Calculated properties

C vacancy near the SiO2/4H-SiC(1-100) interface, interface 1, 3.7 Å deep in SiC (4H polytype), site with Si coordination number 4
functional: HSE06
remark: one site in one model; this method missed its lab check
optical charge-transition level from charge 0 to -1, relative to the 4H-SiC VBM: 3.28 eV
Franck-Condon shift in the final state of the 0 → -1 charge transition: 0.55 eV
optical charge-transition level from charge -1 to 0, relative to the 4H-SiC VBM: 2.10 eV
Franck-Condon shift in the final state of the -1 → 0 charge transition: 0.63 eV
mass-weighted distortion ΔQ (0/-1): 2.2 amu^½ Å